According to PBEsol, the (010) surface plane of orthorhombic BaAg5Zn2 (space group Immm, no. 71) (slab thickness = 11.4 Å) has an electron work function of 3.73 eV.
At the WC level, the (101) surface plane of tetragonal YScAs (space group P4/nmm, no. 129) (slab thickness = 10.8 Å) shows an electron work function of 2.77 eV.
According to r2SCAN+D3(BJ)+SOC, the (010) surface plane of monoclinic ZrTaW2C4 (space group P2_1/m, no. 11) (slab thickness = 6.2 Å) has an electron work function of 3.87 eV.
According to r²SCAN, a two-dimensional (2D) nanosheet of monoclinic VSnSSe3 (space group Pm, no. 6) (number of layers: 2) (remark: doubtful) has an electron work function of 5.83 eV.
At the r²SCAN level, the (110) surface of CoPd3 (space group P4/mmm) (3.8 Å film) shows an electron work function of 4.91 eV.
According to HSE06, the (100) surface plane of tetragonal Y2Sc2CSb2 (space group I4/mmm, no. 139) (slab thickness = 8.9 Å) has an electron work function of 3.38 eV.
According to r2SCAN+rVV10, the (100) surface plane of monoclinic CoCuAl (space group P2_1/m, no. 11) (slab thickness = 7.7 Å) (remark: doubtful: the cells may be in different spin or electronic states, so their differences needn't come from the stated change) has an electron work function of 4.55 eV.
At the v2-sregTM level, the (100) surface plane of tetragonal TaMo2B2 (space group P4/mbm, no. 127) (slab thickness = 9.1 Å) shows an electron work function of 4.59 eV.
At the HSE06 level, the (010) surface plane of triclinic RhBi2 (slab thickness = 12.8 Å) shows an electron work function of 4.25 eV.
According to PBEsol, the (001) surface plane of orthorhombic AuSb (space group Pnma, no. 62) (slab thickness = 11.2 Å) has an electron work function of 4.83 eV.
According to HSE06, the (100) surface of AgAl8 (space group I4/mmm) (12.8 Å film) has an electron work function of 4.20 eV.
According to r²SCAN, the (10-10) surface plane of hexagonal ZrTaAlC (space group P6_3mc, no. 186) (slab thickness = 13.7 Å) has an electron work function of 3.95 eV.
At the HSE06 level, the (100) surface of Hf2Au3 (space group P4/nmm) (7.0 Å film) shows an electron work function of 3.94 eV.
At the HSE06 level, the (010) surface plane of monoclinic Sc3GeTe2 (space group C2/c, no. 15) (slab thickness = 6.0 Å) shows an electron work function of 3.61 eV.
According to HSE06, a (010) film of Sr3PdCu (about 8 Å thick (on the ordered crystal's own axes), with Ca for the outermost Sr) has an electron work function of 2.91 eV.
At the PBEsol level, the (10-10) surface of Sc3CoIn3Ge2 (space group P-62m) (18.2 Å film) shows an electron work function of 3.76 eV.
According to HSE03, the (100) surface of Pd6ZnSi (space group I4/mmm) (4.0 Å film) has an electron work function of 4.94 eV.
According to HSE06, a (11-20)-oriented film of NiAuIn2 (thickness of about 8 Å, with substitution of the outermost In by Sn) has an electron work function of 4.44 eV.
According to HSE03, the (100) surface plane of orthorhombic YNiGe2 (space group Cmcm, no. 63) (slab thickness = 6.1 Å) has an electron work function of 4.27 eV.
At the HSE06 level, the (100) surface plane of orthorhombic NbRhNi2 (space group Pmmn, no. 59) (slab thickness = 8.5 Å) shows an electron work function of 4.94 eV.
At the HSE12s level, the (101) surface plane of tetragonal ZrV2Ga4 (space group I4/mmm, no. 139) (slab thickness = 8.0 Å) shows an electron work function of 4.61 eV.
According to BEEF-vdW, the (101) surface plane of tetragonal ordered Ta2Ge0.5Si0.5 (space group P4/mcc, no. 124) (slab thickness = 7.9 Å) has an electron work function of 4.28 eV.
According to r²SCAN, the (100) surface plane of orthorhombic Ir3Co (space group Imm2, no. 44) (slab thickness = 8.1 Å) (remark: doubtful) has an electron work function of 4.84 eV.
According to HSE06, the (110) surface plane of tetragonal Ti3Mo2Al (space group P4/mmm, no. 123) (slab thickness = 9.1 Å) has an electron work function of 4.63 eV.